Relaxed structures from a DFT study of Zn on Ag's site at the coherent twin boundary on (111) in Ag (Fm-3m)

They can include metastable forms, forms that only their symmetry keeps from distorting, and reference structures, such as a clean host or a free molecule. Many lattices were held, and may come from another functional. Learned potentials proposed many of the starting structures, and made any amorphous part.

A periodic cell with the fault and a point defect at one site (167 Ag and 1 Zn atoms), relaxed in r2SCAN:
168
Lattice="8.7106 -5.0291 0 0 10.0582 0 0 0 33.2291" pbc="T T T"
Ag 5.811 -3.355 2.363
Ag 1.45 -0.837 2.365
Ag 4.357 -0.839 2.356
Ag 7.259 -0.837 2.356
Ag 0 1.674 2.365
Ag 2.9 1.674 2.363
Ag 5.806 1.676 2.356
Ag 1.452 4.193 2.356
Ag 4.354 4.19 2.356
Ag 7.261 4.192 2.365
Ag 0 6.71 2.363
Ag 2.905 6.705 2.356
Ag 2.91 -1.68 4.725
Ag 5.813 -1.679 4.731
Ag 4.35 0.835 4.731
Ag 7.258 0.844 4.731
Ag 5.801 3.349 4.725
Ag 0 3.36 4.725
Ag 2.898 3.35 4.731
Ag 1.452 5.873 4.731
Ag 4.36 5.864 4.731
Ag 7.274 -4.199 4.755
Ag 1.437 0.83 4.755
Ag 0 8.399 4.755
Ag 4.359 -2.517 7.103
Ag 7.276 -2.536 7.103
Zn 0 0 7.103
Ag 2.876 -0.004 7.103
Ag 5.807 0 7.103
Ag 1.435 2.493 7.103
Ag 4.352 2.512 7.103
Ag 7.269 2.54 7.103
Ag 0 5.033 7.103
Ag 2.904 5.029 7.103
Ag 5.834 5.025 7.103
Ag 1.442 7.569 7.103
Ag 7.274 -4.199 9.45
Ag 2.91 -1.68 9.48
Ag 5.813 -1.679 9.474
Ag 1.437 0.83 9.45
Ag 4.35 0.835 9.474
Ag 7.258 0.844 9.474
Ag 5.801 3.349 9.48
Ag 0 3.36 9.48
Ag 2.898 3.35 9.474
Ag 1.452 5.873 9.474
Ag 4.36 5.864 9.474
Ag 0 8.399 9.45
Ag 5.811 -3.355 11.842
Ag 1.45 -0.837 11.84
Ag 4.357 -0.839 11.849
Ag 7.259 -0.837 11.849
Ag 0 1.674 11.84
Ag 2.9 1.674 11.842
Ag 5.806 1.676 11.849
Ag 1.452 4.193 11.849
Ag 4.354 4.19 11.849
Ag 7.261 4.192 11.84
Ag 0 6.71 11.842
Ag 2.905 6.705 11.849
Ag 4.357 -2.515 14.22
Ag 7.26 -2.515 14.218
Ag 0 0 14.219
Ag 2.903 0 14.218
Ag 5.807 0 14.221
Ag 1.451 2.514 14.218
Ag 4.354 2.514 14.22
Ag 7.259 2.515 14.218
Ag 0 5.031 14.22
Ag 2.904 5.029 14.221
Ag 5.808 5.029 14.218
Ag 1.452 7.545 14.218
Ag 7.259 -4.191 16.592
Ag 2.904 -1.676 16.592
Ag 5.808 -1.677 16.592
Ag 1.452 0.838 16.592
Ag 4.355 0.838 16.592
Ag 7.259 0.839 16.592
Ag 0 3.353 16.592
Ag 2.903 3.352 16.592
Ag 5.807 3.353 16.592
Ag 1.452 5.868 16.592
Ag 4.356 5.867 16.592
Ag 0 8.382 16.592
Ag 5.807 -3.353 18.967
Ag 1.452 -0.838 18.966
Ag 4.355 -0.838 18.966
Ag 7.259 -0.838 18.966
Ag 0 1.677 18.966
Ag 2.903 1.676 18.967
Ag 5.807 1.676 18.966
Ag 1.452 4.191 18.966
Ag 4.355 4.191 18.966
Ag 7.259 4.191 18.966
Ag 0 6.706 18.967
Ag 2.904 6.705 18.966
Ag 4.355 -2.515 21.34
Ag 7.259 -2.514 21.34
Ag 0 0 21.34
Ag 2.904 0 21.34
Ag 5.807 0 21.34
Ag 1.452 2.515 21.34
Ag 4.355 2.515 21.34
Ag 7.259 2.514 21.34
Ag 0 5.029 21.34
Ag 2.904 5.029 21.34
Ag 5.807 5.029 21.34
Ag 1.452 7.544 21.34
Ag 7.258 -4.191 23.717
Ag 2.903 -1.676 23.717
Ag 5.807 -1.676 23.717
Ag 1.452 0.839 23.717
Ag 4.355 0.838 23.717
Ag 7.259 0.838 23.717
Ag 0 3.352 23.717
Ag 2.903 3.353 23.717
Ag 5.807 3.353 23.717
Ag 1.452 5.867 23.717
Ag 4.355 5.867 23.717
Ag 0 8.381 23.717
Ag 4.355 -2.515 26.094
Ag 7.259 -2.514 26.095
Ag 0 0 26.094
Ag 2.904 0 26.095
Ag 5.807 0 26.094
Ag 1.452 2.515 26.095
Ag 4.355 2.515 26.094
Ag 7.259 2.514 26.095
Ag 0 5.029 26.094
Ag 2.904 5.029 26.094
Ag 5.807 5.029 26.095
Ag 1.452 7.544 26.095
Ag 5.807 -3.353 28.468
Ag 1.452 -0.838 28.468
Ag 4.355 -0.838 28.468
Ag 7.259 -0.838 28.468
Ag 0 1.677 28.468
Ag 2.903 1.676 28.468
Ag 5.807 1.676 28.468
Ag 1.452 4.191 28.468
Ag 4.355 4.191 28.468
Ag 7.259 4.191 28.468
Ag 0 6.706 28.468
Ag 2.904 6.705 28.468
Ag 7.259 -4.191 30.842
Ag 2.904 -1.676 30.842
Ag 5.808 -1.677 30.842
Ag 1.452 0.838 30.842
Ag 4.355 0.838 30.842
Ag 7.259 0.839 30.842
Ag 0 3.353 30.842
Ag 2.903 3.352 30.842
Ag 5.807 3.353 30.842
Ag 1.452 5.868 30.842
Ag 4.356 5.867 30.842
Ag 0 8.382 30.842
Ag 4.357 -2.515 33.214
Ag 7.26 -2.515 33.216
Ag 0 0 33.216
Ag 2.903 0 33.216
Ag 5.807 0 33.213
Ag 1.451 2.514 33.216
Ag 4.354 2.514 33.214
Ag 7.259 2.515 33.216
Ag 0 5.031 33.214
Ag 2.904 5.029 33.213
Ag 5.808 5.029 33.216
Ag 1.452 7.545 33.216

A periodic cell with the fault and a point defect at one site (167 Ag and 1 Zn atoms), relaxed in r2SCAN:
168
Lattice="8.7106 -5.0291 0 0 10.0582 0 0 0 33.2291" pbc="T T T"
Ag 5.812 -3.356 2.359
Ag 1.452 -0.821 2.38
Ag 4.36 -0.841 2.352
Ag 7.264 -0.841 2.359
Ag 0.015 1.668 2.38
Ag 2.889 1.668 2.38
Ag 5.802 1.674 2.359
Ag 1.452 4.197 2.352
Ag 4.35 4.188 2.359
Ag 7.254 4.188 2.352
Ag 0 6.711 2.359
Ag 2.904 6.711 2.359
Ag 7.285 -4.191 4.726
Ag 2.89 -1.653 4.726
Ag 5.807 -1.677 4.726
Zn 1.452 0.838 4.729
Ag 4.329 0.838 4.726
Ag 7.259 0.838 4.726
Ag 0.013 3.33 4.726
Ag 2.89 3.33 4.726
Ag 5.807 3.353 4.726
Ag 1.452 5.868 4.726
Ag 4.355 5.867 4.726
Ag 0.013 8.405 4.726
Ag 4.351 -2.512 7.097
Ag 7.255 -2.512 7.104
Ag 0.014 0.008 7.078
Ag 2.89 0.008 7.078
Ag 5.802 0.002 7.097
Ag 1.452 2.498 7.078
Ag 4.359 2.517 7.104
Ag 7.263 2.518 7.097
Ag 0.001 5.024 7.097
Ag 2.903 5.024 7.097
Ag 5.812 5.031 7.097
Ag 1.452 7.539 7.104
Ag 7.262 -4.192 9.472
Ag 2.903 -1.673 9.472
Ag 5.806 -1.676 9.476
Ag 1.452 0.838 9.472
Ag 4.352 0.837 9.472
Ag 7.259 0.838 9.474
Ag 0.002 3.351 9.472
Ag 2.901 3.351 9.472
Ag 5.808 3.353 9.476
Ag 1.452 5.866 9.476
Ag 4.355 5.867 9.474
Ag 0 8.385 9.472
Ag 5.808 -3.353 11.847
Ag 1.452 -0.838 11.847
Ag 4.355 -0.838 11.847
Ag 7.26 -0.838 11.847
Ag 0 1.676 11.847
Ag 2.903 1.676 11.847
Ag 5.807 1.676 11.847
Ag 1.452 4.19 11.847
Ag 4.355 4.191 11.847
Ag 7.259 4.191 11.847
Ag 0 6.706 11.847
Ag 2.904 6.706 11.847
Ag 4.355 -2.515 14.22
Ag 7.259 -2.515 14.221
Ag 0 0 14.221
Ag 2.904 0 14.221
Ag 5.807 0 14.22
Ag 1.452 2.515 14.221
Ag 4.355 2.514 14.221
Ag 7.259 2.515 14.22
Ag 0 5.029 14.22
Ag 2.903 5.029 14.22
Ag 5.807 5.029 14.22
Ag 1.452 7.544 14.221
Ag 7.259 -4.191 16.594
Ag 2.904 -1.676 16.594
Ag 5.807 -1.676 16.594
Ag 1.452 0.838 16.594
Ag 4.355 0.838 16.594
Ag 7.259 0.838 16.593
Ag 0 3.353 16.594
Ag 2.904 3.353 16.594
Ag 5.807 3.353 16.594
Ag 1.452 5.867 16.594
Ag 4.355 5.867 16.593
Ag 0 8.382 16.594
Ag 5.807 -3.353 18.967
Ag 1.452 -0.838 18.967
Ag 4.355 -0.838 18.967
Ag 7.259 -0.838 18.967
Ag 0 1.677 18.967
Ag 2.904 1.677 18.967
Ag 5.807 1.676 18.967
Ag 1.452 4.191 18.967
Ag 4.355 4.191 18.967
Ag 7.259 4.191 18.967
Ag 0 6.705 18.967
Ag 2.904 6.705 18.967
Ag 4.355 -2.514 21.341
Ag 7.259 -2.515 21.341
Ag 0 0 21.341
Ag 2.904 0 21.341
Ag 5.807 0 21.341
Ag 1.452 2.515 21.341
Ag 4.355 2.515 21.341
Ag 7.259 2.515 21.341
Ag 0 5.029 21.341
Ag 2.904 5.029 21.341
Ag 5.807 5.029 21.341
Ag 1.452 7.544 21.341
Ag 7.259 -4.191 23.718
Ag 2.904 -1.676 23.718
Ag 5.807 -1.676 23.718
Ag 1.452 0.838 23.717
Ag 4.355 0.838 23.718
Ag 7.259 0.838 23.718
Ag 0 3.353 23.718
Ag 2.904 3.353 23.718
Ag 5.807 3.353 23.718
Ag 1.452 5.867 23.718
Ag 4.355 5.867 23.718
Ag 0 8.382 23.718
Ag 4.355 -2.515 26.095
Ag 7.259 -2.515 26.095
Ag 0 0 26.095
Ag 2.904 0 26.095
Ag 5.807 0 26.095
Ag 1.452 2.515 26.095
Ag 4.355 2.515 26.095
Ag 7.259 2.514 26.095
Ag 0 5.029 26.095
Ag 2.904 5.029 26.095
Ag 5.807 5.029 26.095
Ag 1.452 7.544 26.095
Ag 5.808 -3.353 28.469
Ag 1.452 -0.838 28.469
Ag 4.355 -0.838 28.469
Ag 7.259 -0.838 28.469
Ag 0 1.676 28.469
Ag 2.904 1.676 28.469
Ag 5.807 1.676 28.469
Ag 1.452 4.191 28.469
Ag 4.355 4.191 28.469
Ag 7.259 4.191 28.469
Ag 0 6.706 28.469
Ag 2.904 6.706 28.469
Ag 7.259 -4.191 30.844
Ag 2.904 -1.676 30.844
Ag 5.808 -1.677 30.842
Ag 1.452 0.838 30.842
Ag 4.355 0.838 30.844
Ag 7.259 0.838 30.841
Ag 0.001 3.352 30.844
Ag 2.903 3.352 30.844
Ag 5.806 3.352 30.842
Ag 1.452 5.869 30.842
Ag 4.355 5.867 30.841
Ag 0 8.383 30.844
Ag 4.357 -2.515 33.213
Ag 7.263 -2.517 33.219
Ag 0.002 0.001 33.219
Ag 2.902 0.001 33.219
Ag 5.808 -0.001 33.213
Ag 1.452 2.512 33.219
Ag 4.351 2.512 33.219
Ag 7.257 2.514 33.213
Ag 0 5.031 33.213
Ag 2.903 5.031 33.213
Ag 5.806 5.028 33.213
Ag 1.452 7.548 33.219

A periodic cell with the fault and a point defect at one site (167 Ag and 1 Zn atoms), relaxed in r2SCAN:
168
Lattice="8.7106 -5.0291 0 0 10.0582 0 0 0 33.2291" pbc="T T T"
Ag 2.904 0.017 0.006
Ag 1.467 2.506 0.006
Ag 4.341 2.506 0.006
Ag 5.807 -3.353 2.354
Ag 1.465 -0.815 2.354
Ag 4.342 -0.815 2.354
Ag 7.259 -0.838 2.354
Ag 0.027 1.676 2.354
Zn 2.904 1.676 2.351
Ag 5.78 1.676 2.354
Ag 1.465 4.168 2.354
Ag 4.342 4.168 2.354
Ag 7.259 4.191 2.354
Ag 0 6.705 2.354
Ag 2.904 6.705 2.354
Ag 7.264 -4.188 4.721
Ag 5.802 -1.673 4.721
Ag 8.706 -1.674 4.728
Ag 1.467 0.847 4.701
Ag 4.34 0.847 4.701
Ag 7.254 0.841 4.721
Ag 2.904 3.335 4.701
Ag 5.812 3.355 4.728
Ag 1.452 5.862 4.721
Ag 4.355 5.862 4.721
Ag 0.005 8.385 4.721
Ag 2.904 8.376 4.728
Ag 7.257 -2.514 7.1
Ag 0.004 0.002 7.094
Ag 2.904 0.002 7.094
Ag 5.803 0.002 7.094
Ag 8.709 0.001 7.1
Ag 1.453 2.514 7.094
Ag 4.354 2.514 7.094
Ag 7.26 2.516 7.1
Ag 2.904 5.025 7.094
Ag 5.809 5.03 7.1
Ag 1.452 7.542 7.1
Ag 4.355 7.542 7.1
Ag 7.259 -4.191 9.475
Ag 2.904 -1.675 9.474
Ag 5.807 -1.676 9.475
Ag 1.452 0.838 9.474
Ag 4.355 0.838 9.474
Ag 7.258 0.838 9.475
Ag 0.001 3.352 9.474
Ag 2.904 3.352 9.474
Ag 5.806 3.352 9.474
Ag 1.452 5.867 9.475
Ag 4.355 5.867 9.475
Ag 0 8.382 9.475
Ag 5.807 -3.353 11.848
Ag 1.452 -0.838 11.848
Ag 4.355 -0.838 11.848
Ag 7.259 -0.838 11.848
Ag 0 1.676 11.848
Ag 2.904 1.676 11.848
Ag 5.807 1.676 11.848
Ag 1.452 4.191 11.848
Ag 4.355 4.191 11.848
Ag 7.259 4.191 11.848
Ag 0 6.705 11.848
Ag 2.904 6.706 11.848
Ag 4.355 -2.515 14.222
Ag 7.259 -2.515 14.222
Ag 0 0 14.222
Ag 2.904 0 14.222
Ag 5.807 0 14.222
Ag 1.452 2.515 14.222
Ag 4.355 2.515 14.222
Ag 7.259 2.515 14.222
Ag 0 5.029 14.222
Ag 2.904 5.029 14.222
Ag 5.807 5.029 14.222
Ag 1.452 7.544 14.222
Ag 7.259 -4.191 16.595
Ag 2.904 -1.676 16.595
Ag 5.807 -1.676 16.595
Ag 1.451 0.838 16.595
Ag 4.356 0.838 16.595
Ag 7.259 0.838 16.595
Ag 0 3.353 16.595
Ag 2.904 3.353 16.595
Ag 5.807 3.353 16.595
Ag 1.452 5.867 16.595
Ag 4.355 5.867 16.595
Ag 0 8.382 16.595
Ag 5.807 -3.353 18.968
Ag 1.452 -0.838 18.968
Ag 4.355 -0.838 18.968
Ag 7.259 -0.838 18.968
Ag 0 1.676 18.968
Ag 2.904 1.676 18.969
Ag 5.807 1.676 18.968
Ag 1.452 4.191 18.968
Ag 4.355 4.191 18.968
Ag 7.259 4.191 18.968
Ag 0 6.705 18.968
Ag 2.904 6.705 18.968
Ag 4.355 -2.514 21.342
Ag 7.259 -2.515 21.342
Ag 0 0 21.342
Ag 2.904 0 21.342
Ag 5.807 0 21.342
Ag 1.451 2.515 21.342
Ag 4.356 2.515 21.342
Ag 7.259 2.514 21.342
Ag 0 5.029 21.342
Ag 2.904 5.029 21.342
Ag 5.807 5.029 21.342
Ag 1.452 7.544 21.342
Ag 7.259 -4.191 23.719
Ag 2.904 -1.676 23.719
Ag 5.807 -1.677 23.719
Ag 1.452 0.838 23.719
Ag 4.355 0.838 23.719
Ag 7.259 0.838 23.719
Ag 0 3.353 23.719
Ag 2.904 3.353 23.719
Ag 5.807 3.353 23.719
Ag 1.452 5.867 23.719
Ag 4.355 5.867 23.719
Ag 0 8.382 23.719
Ag 4.355 -2.514 26.097
Ag 7.259 -2.515 26.097
Ag 0 0 26.097
Ag 2.904 0 26.097
Ag 5.807 0 26.097
Ag 1.452 2.515 26.097
Ag 4.356 2.515 26.097
Ag 7.258 2.514 26.097
Ag 0 5.029 26.097
Ag 2.904 5.029 26.097
Ag 5.807 5.029 26.097
Ag 1.452 7.544 26.097
Ag 5.807 -3.353 28.468
Ag 1.452 -0.838 28.471
Ag 4.355 -0.838 28.471
Ag 7.26 -0.839 28.47
Ag 0.001 1.676 28.471
Ag 2.904 1.676 28.469
Ag 5.807 1.676 28.471
Ag 1.452 4.191 28.471
Ag 4.355 4.191 28.471
Ag 7.258 4.19 28.47
Ag 0 6.705 28.468
Ag 2.904 6.707 28.47
Ag 2.904 -1.672 30.847
Ag 5.809 -1.677 30.841
Ag 1.453 0.839 30.847
Ag 4.354 0.839 30.847
Ag 7.26 0.837 30.841
Ag 0.004 3.351 30.847
Ag 2.904 3.351 30.847
Ag 5.803 3.351 30.847
Ag 8.709 3.352 30.841
Ag 1.452 5.869 30.841
Ag 4.355 5.869 30.841
Ag 7.257 5.866 30.841
Ag 4.355 -2.509 33.215
Ag 7.264 -2.517 33.215
Ag 5.812 -0.003 33.209
Ag 7.254 2.512 33.215
Ag 0.005 5.026 33.215
Ag 2.904 5.035 33.209
Ag 5.802 5.026 33.215
Ag 8.706 5.026 33.209
Ag 1.452 7.549 33.215

A periodic cell with the fault and a point defect at one site (167 Ag and 1 Zn atoms), relaxed in r2SCAN:
168
Lattice="8.7106 -5.0291 0 0 10.0582 0 0 0 33.2291" pbc="T T T"
Ag 1.437 -0.83 2.329
Ag 4.35 -0.835 2.349
Ag 7.259 -0.844 2.349
Ag 0 1.659 2.329
Ag 5.812 1.679 2.349
Ag 1.452 4.185 2.349
Ag 4.36 4.194 2.349
Ag 7.274 4.199 2.329
Ag 2.899 6.708 2.349
Ag 5.802 -3.35 2.356
Ag 2.908 1.679 2.356
Ag 0 6.7 2.356
Ag 7.261 -4.192 4.718
Ag 2.9 -1.674 4.718
Ag 5.806 -1.676 4.724
Ag 1.45 0.837 4.718
Ag 4.357 0.839 4.724
Ag 7.259 0.837 4.724
Ag 0 3.348 4.718
Ag 2.905 3.354 4.724
Ag 5.811 3.355 4.718
Ag 1.452 5.866 4.724
Ag 4.354 5.868 4.724
Ag 0 8.384 4.718
Ag 4.354 -2.514 7.099
Ag 7.259 -2.515 7.097
Ag 0 0 7.099
Ag 2.903 0 7.097
Ag 5.807 0 7.1
Ag 1.452 2.514 7.097
Ag 4.356 2.515 7.099
Ag 7.26 2.515 7.097
Ag 0 5.028 7.099
Ag 2.904 5.029 7.1
Ag 5.808 5.03 7.097
Ag 1.451 7.544 7.097
Ag 7.259 -4.191 9.476
Ag 2.903 -1.676 9.475
Ag 5.807 -1.676 9.476
Ag 1.452 0.838 9.476
Ag 4.355 0.838 9.476
Ag 7.259 0.839 9.476
Ag 0 3.352 9.475
Ag 2.903 3.353 9.476
Ag 5.808 3.353 9.475
Ag 1.452 5.868 9.476
Ag 4.356 5.867 9.476
Ag 0 8.382 9.476
Ag 5.807 -3.353 11.849
Ag 1.452 -0.838 11.849
Ag 4.355 -0.838 11.849
Ag 7.259 -0.838 11.849
Ag 0 1.677 11.849
Ag 2.904 1.676 11.849
Ag 5.807 1.676 11.849
Ag 1.452 4.191 11.849
Ag 4.355 4.191 11.849
Ag 7.259 4.191 11.849
Ag 0 6.705 11.849
Ag 2.904 6.705 11.849
Ag 4.355 -2.514 14.223
Ag 7.259 -2.514 14.222
Ag 0 0 14.223
Ag 2.904 0 14.222
Ag 5.807 0 14.223
Ag 1.452 2.515 14.222
Ag 4.355 2.515 14.223
Ag 7.259 2.514 14.222
Ag 0 5.029 14.223
Ag 2.904 5.029 14.223
Ag 5.807 5.029 14.222
Ag 1.452 7.544 14.222
Ag 7.258 -4.191 16.596
Ag 2.903 -1.676 16.596
Ag 5.807 -1.676 16.596
Ag 1.452 0.838 16.596
Ag 4.355 0.838 16.596
Ag 7.259 0.838 16.596
Ag 0 3.353 16.596
Ag 2.903 3.353 16.596
Ag 5.807 3.353 16.596
Ag 1.452 5.867 16.596
Ag 4.355 5.867 16.596
Ag 0 8.381 16.596
Ag 5.807 -3.353 18.969
Ag 1.452 -0.838 18.969
Ag 4.355 -0.838 18.969
Ag 7.259 -0.838 18.969
Ag 0 1.677 18.969
Ag 2.903 1.676 18.969
Ag 5.807 1.676 18.969
Ag 1.452 4.191 18.969
Ag 4.355 4.191 18.969
Ag 7.259 4.191 18.969
Ag 0 6.706 18.969
Ag 2.903 6.705 18.969
Ag 4.355 -2.515 21.343
Ag 7.259 -2.514 21.342
Ag 0 0 21.343
Ag 2.904 0 21.342
Ag 5.807 0 21.343
Ag 1.452 2.515 21.342
Ag 4.355 2.514 21.343
Ag 7.259 2.514 21.342
Ag 0 5.029 21.343
Ag 2.904 5.029 21.343
Ag 5.807 5.029 21.342
Ag 1.452 7.544 21.342
Ag 7.259 -4.191 23.72
Ag 2.904 -1.676 23.72
Ag 5.808 -1.677 23.72
Ag 1.452 0.838 23.72
Ag 4.355 0.838 23.72
Ag 7.259 0.839 23.72
Ag 0 3.353 23.72
Ag 2.903 3.353 23.72
Ag 5.807 3.353 23.72
Ag 1.452 5.868 23.72
Ag 4.356 5.867 23.72
Ag 0 8.381 23.72
Ag 4.356 -2.515 26.097
Ag 7.26 -2.515 26.099
Ag 0 0 26.097
Ag 2.903 0 26.099
Ag 5.807 0 26.096
Ag 1.451 2.514 26.099
Ag 4.354 2.514 26.097
Ag 7.259 2.515 26.099
Ag 0 5.03 26.097
Ag 2.904 5.029 26.096
Ag 5.808 5.029 26.099
Ag 1.452 7.544 26.099
Ag 5.811 -3.355 28.474
Ag 1.45 -0.837 28.475
Ag 4.357 -0.839 28.468
Ag 7.259 -0.837 28.468
Ag 0 1.674 28.475
Ag 2.9 1.674 28.474
Ag 5.806 1.676 28.468
Ag 1.452 4.193 28.468
Ag 4.354 4.19 28.468
Ag 7.261 4.192 28.475
Ag 0 6.71 28.474
Ag 2.905 6.705 28.468
Ag 2.908 -1.679 30.837
Ag 5.812 -1.679 30.843
Ag 4.35 0.835 30.843
Ag 7.259 0.844 30.843
Ag 2.899 3.35 30.843
Ag 5.802 3.35 30.837
Ag 0 3.358 30.837
Ag 1.452 5.873 30.843
Ag 4.36 5.864 30.843
Ag 7.274 -4.2 30.864
Ag 1.437 0.829 30.864
Ag 0 8.399 30.864
Ag 4.355 -2.515 33.21
Ag 7.272 -2.538 33.211
Zn 0 0 33.213
Ag 2.877 0 33.211
Ag 5.807 0 33.21
Ag 1.438 2.491 33.211
Ag 4.355 2.515 33.21
Ag 7.272 2.538 33.211
Ag 0 5.029 33.21
Ag 2.904 5.029 33.21
Ag 5.834 5.029 33.211
Ag 1.438 7.567 33.211
